{"formula": "alpha-W2La2O9", "xc": "a photodiode's simulation (drift-diffusion, with HSE06's gap and AMSET on r2SCAN's bands)", "photodiode bandwidth [GHz]": 0.44, "bandwidth-efficiency product [GHz]": 0.44, "saturation current density [A/cm²]": 120.1, "quantum efficiency at 213 nm [%]": 100}
{"formula": "OsGeSi", "sg": "P4mm", "xc": "HSE06, intrinsic part, bands filled at 300 K", "spin Hall conductivity in HSE06 [ħ/e S/cm]": 491, "spin Hall conductivity in HSE06 with the spin along its own flow [ħ/e S/cm]": 230}
{"formula": "ZnTa2O6", "sg": "P42/mnm", "xc": "G₀W₀@r2SCAN (with r2SCAN's spin-orbit coupling added)", "calculated least direct gap by G0W0 with spin-orbit coupling [eV]": 4.77, "calculated excess of the least direct gap over the band gap by G0W0 with spin-orbit coupling [eV]": 0.00}
{"formula": "CrB4O6N", "sg": "P63mc", "case": "temperature: 300, grain: 20", "xc": "r2SCAN+U", "remark": "without scattering by spins", "lattice thermal conductivity in its best direction at 300 K by the Boltzmann equation in r2SCAN+U [W/(m K)]": 82.64, "mean lattice thermal conductivity with one isotope of each element at 300 K by the Boltzmann equation in r2SCAN+U [W/(m K)]": 73.55, "lattice thermal conductivity along a at 300 K by the Boltzmann equation in r2SCAN+U [W/(m K)]": 66.50, "lattice thermal conductivity along b at 300 K by the Boltzmann equation in r2SCAN+U [W/(m K)]": 66.50, "lattice thermal conductivity along c at 300 K by the Boltzmann equation in r2SCAN+U [W/(m K)]": 82.64}